First-principles data

formula	space group	case	functional	remark	result
Pb2ZrTiO6	R3m	Si on Zr's site	r²SCAN	this charge state isn't settled	Bader charge of the Si atom in charge state -2 2.30 e
AlN	-	point defect Si_{Al}	r²SCAN	-	Bader charge of the Si atom in charge state +1 3.15 e
ScAl7N8	Cm	point defect Si_{N}, an ordered alloy, on the 2a site with 4 Al neighbours at a mean 1.94 Å	r²SCAN	-	Bader charge of the Si atom in charge state +5 1.72 e; Bader charge of the Si atom in charge state +1 -1.67 e; Bader charge of the Si atom in charge state 0 -2.23 e; Bader charge of the Si atom in charge state -1 -2.77 e
ZrO2	Pca21	point defect Si_{i}	r²SCAN	this charge state isn't settled	Bader charge of the Si atom in charge state -1 0.91 e; Bader charge of the Si atom in charge state -2 0.07 e
wurtzite CdS	P63mc	point defect Si_{i}	r2SCAN+rVV10	-	Bader charge of the Si atom in charge state +2 1.08 e; Bader charge of the Si atom in charge state +1 0.94 e; Bader charge of the Si atom in charge state 0 0.62 e
amorphous SiO2 (4.1 F nm⁻²)	-	top Si atom (originally bonded to 3 O and 1 F) carrying 1 hfac (the surface has 1 F fewer), 1.45 nm² cell	r2SCAN+rVV10	one patch of a glass that a learned potential made	Bader atomic charge of Si 3.37 e; total Bader charge of the ligands -0.86 e; displacement of the Si atom away from the surface 0.02 Å; shortest Si–surface bond length 1.60 Å; residual coordination number of the Si atom to the surface 3
zinc-blende InAs	F-43m	Si on In's site	r2SCAN+rVV10	-	Bader charge of the Si atom in charge state +1 1.06 e
Si on Mo's site in a stack of amorphous SiO2 between Mo(110) electrodes with 1.8 more O per nm²	-	in the electrode's outer plane at interface 1, at a site bonded to 6 Mo + 2 O, 8.9×10¹³ per cm²	GGA-PBEsol	one site in one model; includes another atom's leaving its site	q_B(Si), the net Bader charge -0.38 e
3R-MoS2	-	point defect Si_{Mo}	r2SCAN+rVV10	-	Bader charge of the Si atom in charge state 0 2.38 e; Bader charge of the Si atom in charge state -1 2.27 e; Bader charge of the Si atom in charge state -2 2.29 e
InSb	-	point defect Si_{Sb}	r2SCAN+rVV10	-	Bader charge of the Si atom in charge state -1 -0.42 e